Computed values

Formula	Symmetry	Case	Method	Remark	Result
elementary step CH3C(O)CH2O* + * → CH3C(CH2)O* + O* on Cu(111)	-	-	harmonic transition-state theory on optB88-vdW//rev-vdW-DF2	the same calculation in rev-vdW-DF2 missed its lab check on barriers	log10 of the forward rate coefficient in s⁻¹ at 200 °C 2.8; log10 of the forward rate coefficient in s⁻¹ at 300 °C 4.5; log10 of the forward rate coefficient in s⁻¹ at 400 °C 5.7; lg(k_rev/s⁻¹) at 300 °C, site-normalised, unit coverages 6.8
4H-SiC	P6_3mc	interstitial N atom complexed with an interstitial N atom, 4H polytype, charge -1, spin 1/2, about C1 symmetry, nucleus: C with 4 Si at 1.83 to 1.96 Å, 2.3 Å from the atom with the most spin	HSE	this charge is never the stable one	principal ¹³C hyperfine coupling constant of smallest magnitude 65.7 MHz; intermediate-magnitude principal value of the ¹³C hyperfine tensor 66.7 MHz; largest-magnitude principal value of the ¹³C hyperfine tensor 101 MHz; core spin-polarisation contribution to the ¹³C Fermi contact term -11.7 MHz
La in place of Hf at the head-to-tail 90° domain wall on (011) in polar orthorhombic (Pca21) Hf0.5Zr0.5O2	-	a twin that exchanges b and c, by the operation (a,c,b), cations ordered in planes that alternate along a, charge -1, defect at (0, 0, 0) of the non-polar parent's cell, one defect per 75 Å² of wall, wall moving with oxygen staying in its cation tetrahedron	r²SCAN on r²SCAN+rVV10 geometries	not checked against measurements; the periodic cell distorts the wall's potential step; the wall slides freely from some places; uncorrected for its images' field, which can attract the wall	Ea for domain-wall motion past the defect (overall, easy direction) 0.266 eV; highest overall energy barrier for domain-wall motion past the defect in the harder direction 0.435 eV
lone Ru ad-atom on Ag(110)	-	-	GGA-PBEsol	the same calculation in r2SCAN+rVV10 missed its lab check on barriers; the adatom is metastable, as it's lower once it enters or rearranges the surface	activation energy for adatom hopping along the easiest direction 0.471 eV; second-lowest directional hopping barrier for surface diffusion 1.934 eV; exchange diffusion barrier with a surface atom 0.331 eV
an adlayer of atomic Al on Ru(0001)	-	1.02 nm² cell	RPBE//rev-vdW-DF2	not checked against measurements; lies above a mixture of thinner and denser layers in rev-vdW-DF2	integral formation energy per adsorbate at 3.9 nm⁻², Al(s) reference -0.71 eV; integral formation energy per adsorbate at 5.9 nm⁻², Al(s) reference -0.90 eV; integral formation energy per adsorbate at 7.9 nm⁻², Al(s) reference -0.89 eV
hydrogenated amorphous silicon-carbon alloy (a-SiC:H) with 42 at.% H (model composition Si40C44H60)	-	reaction Si-H + H2O → Si-OH + H2 of one molecule with one Si-H bond, at one 1.48 Å bond picked as typical, with the attacked Si bonded to H at 1.48, C at 1.92, C at 1.93 and C at 2.03 Å, and the leaving H to 1 Si	r²SCAN+rVV10	this method missed its lab check on reaction energies; the glass is a bond-switching model	E(reacted glass) + E(gas-phase by-product) − E(pristine glass) − E(gas-phase reactant) -0.69 eV
a-Ga2O3	-	O atom (bonded to 3 Ga; 3.25 Å from the defect) at interstitial H (charge +1; as a hydroxyl; nearest metals Ga at 2.2 Å, Ga at 2.3 Å, Ga at 2.6 Å, Ga at 2.9 Å and Ga at 2.9 Å)	r²SCAN	such values missed their lab check; a learned potential made the glass; includes a lasting rearrangement of the glass	¹⁷O quadrupole coupling constant (C_Q) 5.37 MHz; quadrupolar asymmetry parameter ηQ 0.40
HfZrO4	Pc	interstitial H atom, polar orthorhombic phase, Hf and Zr in alternate (001) planes, charge 0, spin 1/2, about C1 symmetry, nucleus: O with 1 H at 1.01 Å, 2 Hf at 2.14 to 2.31 Å and 1 Zr at 2.27 Å, 3.39 Å from the atom with the most spin	PBEsol on HSE06 geometries	this charge is never the stable one	isotropic ¹⁷O hyperfine constant A_iso -75.5 MHz; oxygen-17 anisotropic hyperfine constant b, defined by A∥ = a + 2b -9.36 MHz; nuclear quadrupole coupling constant of ¹⁷O -5.53 MHz; integrated spin magnetization in the atom's Voronoi volume 0.060 electrons
CHOH* → HCO* + H* on the Al-terminated Al3Ta(110) surface	-	-	harmonic transition-state theory on RPBE//rev-vdW-DF2	-	log10 of the forward rate coefficient in s⁻¹ at 200 °C 6.1; log10 of the forward rate coefficient in s⁻¹ at 300 °C 7.3; log10 of the forward rate coefficient in s⁻¹ at 400 °C 8.2
clean (110) surface of molybdenum	-	reaction Mo(NtBu)2(NMe2)2 → Mo(NtBu)2(NMe2)* + NMe2* (Mo(NtBu)2(NMe2)2 = bis(tert-butylimido)bis(dimethylamido)molybdenum) at a full inhibitor layer of aniline (bound by aniline → C6H6N* + ½ H2; 2.6 per nm²), less one molecule per cell,, 1.54 nm² cell	r²SCAN+rVV10	an unconfirmed saddle	Bader net atomic charge of the reacting N at the saddle point -1.19 e
gaseous PbI4	-	name: lead tetraiodide	ωB97X-D3(BJ)	-	distance between the central Pb atom and a coordinating I atom 2.679 Å; minimum I-Pb-I angle 109 °; widest angle at lead between two Pb–I bonds 110 °
SiBr2Cl2* dissociation to SiBr2Cl* + Cl* over Si-terminated TiSi(210) (lattice constants b < c < a)	-	-	optB88-vdW//rev-vdW-DF2	not checked against measurements	reaction energy relative to isolated adsorbed species, without coadsorbate interactions -1.87 eV